crystal & symmetry & functional & net moment [μB per atom] \\
\hline
Ca2 Pt3 & Cmce, No. 64 & r²SCAN & 0.00 \\
T2-MgAl$_2$C$_2$ & P$\bar{3}$m1, No. 164 & PBE & 0.00 \\
SnSe & P-3m1 & vdW-DF-cx & 0.00 \\
F3 Mg3 N1 & Pm$\bar{3}$m, No. 221 & r²SCAN & 0.00 \\